First-principles data

When gamma-TiCu (under 4 GPa pressure) is calculated with PET-OMAD-S (machine-learned potential) (remark: without LO-TO splitting), the ω<sub>max</sub>(Γ) is 316 1/cm.

We ran MACE-MPA-0 (machine-learned potential) on tetragonal W<sub>4</sub>Ti<sub>3</sub> [I4mm] and found that its formation energy is 0.2 eV atom⁻¹.

When monoclinic Fe<sub>6</sub>PtO<sub>8</sub> [C2/m] is calculated with PBE+U, the volume is 15 Å3/atom.

When TaNbRu2 [P4/mmm] is calculated with DFT-r2SCAN, the density of states within about 0.2 eV of the Fermi energy is 0.812 states/eV per atom and the average Fermi velocity is 4.187 10⁵ m/s.

We ran DFT-PBEsol on rhombohedral GaAlO<sub>3</sub> [R3c] ([1-100] axis strained uniaxially by -0.5%) and found that its average strain perpendicular to the loading direction is 0.140 %.

When rhombohedral YAlN<sub>2</sub> [R-3m] is calculated with DFT-PBEsol, the conduction-band effective mass is 0.31 m_e.

When hexagonal SrZn<sub>5</sub> [P6/mmm] (at the lattice parameters of CaZn<sub>5</sub>) is calculated with DFT-PBEsol, the density of states within about 0.2 eV of the Fermi energy is 0.348 states/eV per atom.

We ran DFT-PBEsol on hexagonal AuPd<sub>4</sub>In<sub>3</sub> [P-6m2] and found that its unit-cell parameter a is 2.977 Å, its unit-cell edge length c is 18.86 Å, its crystallographic density D<sub>x</sub> is 11.09 g/cm3 and its mean distance to the closest neighbouring atom is 2.777 Å.

When monoclinic Pb<sub>3</sub>Nb<sub>2</sub>O<sub>8</sub> [C2] is calculated with DFT-PBE, the reciprocal of the direction-averaged inverse hole effective mass is 1.200 m_e.

We ran DFT-PBE on wurtzite CdS [P63mc] (-1.5% biaxial strain in the (0001) plane) and found that its lowest optical-branch frequency at the BZ center (negative for an imaginary mode) is 42.62 1/cm.

We ran PBE+D3(BJ) on Sn4S5Se3 [Pm] (Pm order with 54% unlike pairs) and found that its formation energy is -0.5 eV atom⁻¹.

We ran DFT (LDA) on CsTlPtCl3Br3 [R3m] and found that its bulk modulus K is 24 GPa.

We ran DFT-PBE on rhombohedral Pd<sub>3</sub>GaBiS<sub>2</sub> [R-3m] ((10-10)-plane biaxial strain: +3%, cell clamped out of plane) and found that its density of states within about 0.2 eV of the Fermi energy is 0.443 states/eV per atom, its total energy per atom referenced to zero strain is 11.82 meV/atom and its average in-plane stress (tensile positive) is 3.210 GPa.

We ran rev-vdW-DF2 on monoclinic ordered GeS<sub>0.5</sub>Te<sub>0.5</sub> [Cm] ([100] axis strained uniaxially by +2.4%) and found that its volume is 25 Å3/atom.

We ran DFT-PBEsol on tetragonal ordered Cd<sub>0.5</sub>Zn<sub>0.5</sub>SnO<sub>2</sub> [I4mm] and found that its calculated energy band gap is 0.8 eV.

We ran DFT-PBEsol on monoclinic PtPd<sub>2</sub>NiSi<sub>4</sub> [Pm] (remark: without LO-TO splitting) and found that its ω<sub>max</sub>(Γ) is 424 1/cm.